DFT results

Compound & Symmetry & Case & Theory & Remark & Result \\
\hline
In2GaAl2N5 & Imm2 & - & LDA & doubtful & hole mass (harmonic mean over directions) 0.995 m_e \\
Ga$_{4}$Se$_{3}$S & P3m1 & neutral antisite sulfur on the selenium sublattice (S$_{\mathrm{Se}}$) (site 2 of 3), under +2% of biaxial strain in the (0001) plane, 32-atom cell, from the pure elements & MACE-MPA-0+D3(BJ) (machine-learned potential) & - & defect formation energy -0.21 eV \\